DFT results

B2AsP in P-4m2, temperature: 300
functional: r2SCAN+rVV10
lattice contribution to the c-axis thermal conductivity at 300 K from Boltzmann transport theory at the r2SCAN level: 352.99 W/(m K)
κL enhancement of the isotopically pure crystal over natural abundance at 300 K in r2SCAN with van der Waals interactions: 7.2 %